DFT results

two-layer AuSe; r²SCAN+rVV10 (remark: this method failed a lab check: work of separation); work of separation 0.405 J/m^2
cubic RuSi(110) covered by cubic AlP(110); r²SCAN+rVV10; work of separation 2.10 J/m^2; minimum distance across the interface d<sub>min</sub> 2.16 Å; dipole potential step across the interface -0.534 eV
pyroxene-type BiGaO<sub>3</sub>(100) covered by fcc Pt(100), fit 3; r²SCAN+rVV10 (remark: this method failed a lab check: work of separation); work of separation 1.65 J/m^2
monoclinic CoGe(110) covered by fcc Ag(110), fit 3; r²SCAN+rVV10; work of separation 2.28 J/m^2; minimum distance across the interface d<sub>min</sub> 2.52 Å; contact potential difference -0.629 eV
I41/amd Sn(101) on P6/mmm La10Si8O3(10-10), fit 2; r²SCAN+rVV10; work of separation 1.69 J/m^2; minimum distance across the interface d<sub>min</sub> 2.61 Å; contact potential difference 1.69 eV
tetragonal Cu<sub>2</sub>HgSiTe<sub>4</sub>(001) covered by orthorhombic Sc<sub>2</sub>S<sub>3</sub>(001); r²SCAN+rVV10; work of separation 0.508 J/m^2; minimum distance across the interface d<sub>min</sub> 2.22 Å; dipole potential step across the interface 0.178 eV
tetragonal CuGaS<sub>2</sub>(101) covered by tetragonal InGaP<sub>2</sub>(100) [zincblende (110)]; r²SCAN+rVV10; work of separation 0.952 J/m^2; minimum distance across the interface d<sub>min</sub> 2.18 Å; dipole potential step across the interface -0.164 eV
rhombohedral ZnPtF<sub>6</sub>(01-12) covered by C49 ZrSi<sub>2</sub>(001); r²SCAN+rVV10 (remark: this method failed a lab check: work of separation); work of separation 2.34 J/m^2
CrB-type TaB(111) covered by cubic LaRh<sub>2</sub>(110); r²SCAN+rVV10; work of separation 4.63 J/m^2; minimum distance across the interface d<sub>min</sub> 2.14 Å; contact potential difference -0.575 eV
Ru(0001) in contact with HfO<sub>2</sub>(001) (baddeleyite structure); r²SCAN+rVV10 (remark: this method failed a lab check: a work of adhesion's change between two substrates); work of separation 1.64 J/m^2; interfacial work of adhesion (bounded above by 2γ of the metal) 1.64 J/m^2; contact angle 120 deg
orthorhombic KAuO<sub>2</sub>(001) covered by cubic Ir(110), fit 4; r²SCAN+rVV10 (remark: this method failed a lab check: work of separation); work of separation 0.471 J/m^2
cubic PbSe(111) covered by hexagonal La(0001); r²SCAN+rVV10 (remark: this method failed a lab check: work of separation); work of separation 2.12 J/m^2
Pm-3m PrHg(100) on Fm-3m LiF(100); r²SCAN+rVV10 (remark: this method failed a lab check: work of separation); work of separation 0.309 J/m^2
hexagonal CaAgP(10-10) covered by cubic TiC(100); r²SCAN+rVV10 (remark: this method failed a lab check: work of separation); work of separation 1.38 J/m^2
tetragonal CuInS<sub>2</sub>(110) covered by half-Heusler YNiSb(110); r²SCAN+rVV10; work of separation 1.42 J/m^2; minimum distance across the interface d<sub>min</sub> 2.29 Å; dipole potential step across the interface -1.25 eV
rhombohedral MgTiO<sub>3</sub>(01-12) covered by 4H SiC(11-20); r²SCAN+rVV10; work of separation 2.95 J/m^2; minimum distance across the interface d<sub>min</sub> 1.69 Å; dipole potential step across the interface 2.12 eV
tetragonal TiAl<sub>3</sub>(101) covered by fcc Au(111); r²SCAN+rVV10; work of separation 3.17 J/m^2; minimum distance across the interface d<sub>min</sub> 2.45 Å; contact potential difference 0.807 eV
cubic TiPtGe(100) covered by SiC(100) [F-43m], fit 3; r²SCAN+rVV10; work of separation 4.31 J/m^2; minimum distance across the interface d<sub>min</sub> 1.93 Å; dipole potential step across the interface 2.10 eV
tetragonal CuGaS<sub>2</sub>(101) covered by cubic Li<sub>2</sub>AgSb(110); r²SCAN+rVV10; work of separation 0.946 J/m^2; minimum distance across the interface d<sub>min</sub> 2.25 Å; dipole potential step across the interface -1.30 eV
orthorhombic MgSiN<sub>2</sub>(100) covered by fcc Pt(111); r²SCAN+rVV10 (remark: this method failed a lab check: work of separation); work of separation 2.35 J/m^2
Im-3m Li(110) on Fm-3m Rh2P(110), fit 3; r²SCAN+rVV10; work of separation 2.55 J/m^2; minimum distance across the interface d<sub>min</sub> 2.35 Å; contact potential difference -1.53 eV
Pm-3n V3Si(100) on Pm-3n V3Sb(100); r²SCAN+rVV10; work of separation 5.77 J/m^2; minimum distance across the interface d<sub>min</sub> 2.29 Å; contact potential difference 0.724 eV
Pm-3m CuAu3(100) on P6/mmm YSi2(10-10); r²SCAN+rVV10; work of separation 3.40 J/m^2; minimum distance across the interface d<sub>min</sub> 2.40 Å; contact potential difference 0.468 eV
monoclinic Al<sub>2</sub>O<sub>3</sub>(100) covered by cubic LaH<sub>2</sub>(111); r²SCAN+rVV10 (remark: this method failed a lab check: work of separation); work of separation 0.702 J/m^2